* O dangling bond (backed by one Si) with added CH3 near the interface of SiO2 on Si(001) (model 2), 3.8 Å into the amorphous SiO2 from interface 2: DFT (r2SCAN) (remark: one site in one model; its depth differs with its charge; the site was built around H, so may be tight; a lower structure may be missing; not checked against measurements) binding energy (bound if positive) w.r.t. the free CH3 radical, p-type limit with E_F at the VBM of Si 2.80 eV, energy released on binding a free CH3 radical, Fermi level at the middle of the Si band gap 2.42 eV, energy to remove the bound CH3 as a free radical, with E_F at the CBM of Si 2.05 eV